Calculated properties

LaNi2Ge2 (I4/mmm) by GGA-PBE → mean atomic volume 17.6 A^3/atom
Al3Ga3P4As2 (Cm), (2+2) SL by GFN1-xTB (tight binding) → mean atomic volume 22.1 A^3/atom
GeSb2S4, sheet, two layers, turned 180°, S over Ge by rev-vdW-DF2 → unit-cell parameter a 3.848 Å, avg. NN distance rNN 2.657 Å, thickness between the outermost atoms 22.86 Å, spacing d between monolayer centers in the bilayer 12.83 Å
Na2BiSbS3Te (Cm), (1+1) SL by GGA-PBE → direction-averaged hole mass mh (harmonic mean) 0.657 mₑ
GaSb-I by AM05 (remark: doubtful) → calculated Vickers hardness (empirical relation) 4.586 GPa, polycrystalline longitudinal sound velocity 4.078 km s⁻¹, polycrystalline transverse sound velocity 2.365 km s⁻¹, Debye characteristic temperature from elastic data 253.5 K; vs measured: microindentation hardness = 469 kgf/mm², or 4.6 GPa, longitudinal speed of sound = 4.3 km/s, transverse speed of sound = 2.52 km/s, Debye temperature = 266 K (referred to 0 K)
GeC3 (P-4m2) by r²SCAN → mean atomic volume 8.6 A^3/atom
SnBiSbTe4, sheet, two layers, parallel, Te over a deeper Te by PW91 → calculated bandgap 0.46 eV
NbWAl10 (P312), 1 + 1 superlattice by GGA-PBEsol (remark: doubtful) → DOS within ~0.4 eV of EF 0.311 states/eV per atom
alpha-Mg by GGA-PBEsol → DOS within ~0.4 eV of EF 0.407 states/eV per atom
ScGe2SbS5, two-dimensional structure, 2L, parallel orientation, S eclipsing S by r²SCAN+SOC (remark: doubtful) → vacuum work function 6.51 eV
Pb3CdTe2Se2 (P21/m), 2 + 2 superlattice by GGA-PBEsol → ΔEf -0.42 eV per atom
YScO3 (P3m1), 1 + 1 superlattice by GGA-PBEsol → mean atomic volume 12.0 A^3/atom
diamond-cubic Ge (Fd-3m) by LDA → shear modulus (VRH average) 48.29 GPa, Hill-averaged Young's modulus 117.1 GPa, elastic tensor component C11 114.2 GPa, elastic tensor component C12 44.84 GPa, elastic tensor component C44 60.31 GPa; vs measured: shear modulus = 54.6 GPa, Young's modulus = 138 GPa, C11 = 128.9 GPa (single crystal, 298 K), C12 = 48 GPa (cubic, single crystal, 298 K), C44 = 67.1 GPa (diamond structure)
GaSe, sheet, two layers, turned 180°, Se over a hollow by PBE+D3(BJ) → interlayer binding energy of the bilayer 0.296 J m⁻²
ZrCl4 (P2/c) by PBE+D3(BJ) → average distance d_avg from Zr to the 6 nearest atoms 2.497 Å
Th2N2BrCl (P4mm), (1+1) SL by r²SCAN+SOC → me* 0.71 mₑ